{"formula": "ZnMgNBr", "sg": "#160", "xc": "r2SCAN+D3(BJ)", "volume [A^3/atom]": 15}